Simulation summary

- elementary step COH* → OH* + C* over Rh(111) in the presence of 6.0 preadsorbed O* per nm², lateral cell area: 1.01 nm²: rev-vdW-DF2 carbon-oxygen distance in the activated complex (bond being broken) 2.19 Å, abs(ν$_{imag}$) at the TS, rigid slab 171 1/cm, q$_{Bader}$(ads) at the TS -0.58 e, ZPE correction to the forward barrier -0.06 eV
- dissociation step *COH → *OH + *C on the (321) facet of Mo: rev-vdW-DF2 carbon-oxygen distance in the activated complex (bond being broken) 1.87 Å, abs(ν$_{imag}$) at the TS, rigid slab 343 1/cm, q$_{Bader}$(ads) at the TS -1.33 e, ZPE correction to the forward barrier -0.06 eV
- reaction cyclo[C(CH2CH3)(O)CHCHCHCHCH]* → PhEt* + O* on Ru(0001), PhEt: ethylbenzene: rev-vdW-DF2 carbon-oxygen distance in the activated complex (bond being broken) 1.77 Å, abs(ν$_{imag}$) at the TS, rigid slab 345 1/cm, q$_{Bader}$(ads) at the TS -0.95 e, ZPE correction to the forward barrier -0.02 eV
- loss of one O atom from adsorbed CH$_{3}$N(CH$_{3}$)CH$_{2}$CH(CH$_{2}$)O to the surface, forming CH$_{3}$N(CH$_{3}$)CH$_{2}$CHCH$_{2}$* and O*, on Al-terminated CuAl$_{2}$(001) (θ phase): rev-vdW-DF2 carbon-oxygen distance in the activated complex (bond being broken) 1.86 Å, abs(ν$_{imag}$) at the TS, rigid slab 338 1/cm, q$_{Bader}$(ads) at the TS -1.89 e, ZPE correction to the forward barrier -0.06 eV
- the reaction CHC(O)O* → CHCO* + O* on Cu(111): rev-vdW-DF2 carbon-oxygen distance in the activated complex (bond being broken) 2.00 Å, abs(ν$_{imag}$) at the TS, rigid slab 298 1/cm, q$_{Bader}$(ads) at the TS -1.26 e, ZPE correction to the forward barrier -0.04 eV
- HCO(a) → CH(a) + O(a) on the Ir(211) facet: rev-vdW-DF2 carbon-oxygen distance in the activated complex (bond being broken) 1.83 Å, abs(ν$_{imag}$) at the TS, rigid slab 542 1/cm, q$_{Bader}$(ads) at the TS -0.82 e, ZPE correction to the forward barrier -0.05 eV
- reaction CO* → C* + O* on Si-terminated C54-TiSi2(111) precovered with 13.2 Si per nm², lateral cell area: 1.36 nm²: rev-vdW-DF2 (remark: the surface itself rearranges; the search may have missed a lower arrangement of the layer) carbon-oxygen distance in the activated complex (bond being broken) 1.94 Å, abs(ν$_{imag}$) at the TS, rigid slab 403 1/cm, q$_{Bader}$(ads) at the TS -3.18 e, ZPE correction to the forward barrier -0.03 eV
- the reaction COOH* → CO* + OH* on Si-terminated IrSi(011) (axes b < a < c): rev-vdW-DF2 (remark: the saddle is mainly another motion than the bond's breaking) carbon-oxygen distance in the activated complex (bond being broken) 1.38 Å, abs(ν$_{imag}$) at the TS, rigid slab 56 1/cm, q$_{Bader}$(ads) at the TS -0.32 e, ZPE correction to the forward barrier -0.04 eV
- COOH* dissociation to CO* + OH* on CoSi$_{2}$(111)-Si: rev-vdW-DF2 carbon-oxygen distance in the activated complex (bond being broken) 1.48 Å, abs(ν$_{imag}$) at the TS, rigid slab 166 1/cm, q$_{Bader}$(ads) at the TS -0.65 e, ZPE correction to the forward barrier -0.07 eV
- COOH* dissociation to CO* + OH* on NiSi$_{2}$(111)-Si: rev-vdW-DF2 carbon-oxygen distance in the activated complex (bond being broken) 1.60 Å, abs(ν$_{imag}$) at the TS, rigid slab 276 1/cm, q$_{Bader}$(ads) at the TS -0.84 e, ZPE correction to the forward barrier -0.07 eV